[HSE06] Fe2ZnAl in I-4m2 (remark: doubtful: it includes the strain energy of another functional's geometry): enthalpy of formation = -0.04 eV atom⁻¹
[PBEsol] Cu4ZrS4 in I-42m: Debye temperature from elastic constants = 349.6 K